{"formula": "Bi2O4Pb", "sg": "R-3m, no. 166", "xc": "HSE06+D3", "atomic volume [Å³ per atom]": 19.1}